Simulation summary

PBEsol run on BiPd₁₄Pt in No. 38 finished: density of states N(E) averaged over approximately EF ± 0.4 eV = 1.492 states/eV per atom